Crystal  Symmetry  Theory  Formation energy [eV per atom]
Mo$_3$S$_2$Te$_4$  P3m1  vdW-DF3-opt2  -0.30
Hf$_4$AlPb  I422  TM  -0.17
Ti3NbW2Al2  I4mm  rMS-RPBEl  -0.25
BeZnPb$_2$SbPAs$_2$  P1  PBEsol  0.05